First-principles data

Crystal & Case & Theory & Remark & Valence band maximum relative to the vacuum above (at 0.47 of the way from Γ to M in the supercell's folded zone) [eV] & Layer 1 contribution to the VBM (layers counted from the bottom) [%] & Layer 2 contribution to the VBM (layers counted from the bottom) [%] & Conduction band minimum relative to the vacuum above (at 0.72 of the way from Γ to K in the supercell's folded zone) [eV] & Proportion of the conduction-band-edge state localised in layer 1 from the bottom [%] & Proportion of the conduction-band-edge state localised in layer 2 from the bottom [%] \\
\hline
single PtS2 sheet placed on a single polar sheet of CuBiP2S6 & PtS2 on the polar layer's Cu-bearing face, √3×√3 on 1×1 cells twisted by 30°, polar layer strained to fit with its dipole pointing at the interface & HSE06 on r²SCAN+rVV10 geometries & not checked against measurements & -6.352 & 88 & 12 & -4.354 & 3 & 97 \\